Simulation summary

the Ta3Mo(010) surface in P21/m (d_slab = 9.2 Å) was studied in BEEF-vdW, where its electronic density of states near the Fermi level (within about 0.2 eV) equals 0.942 states/eV per atom.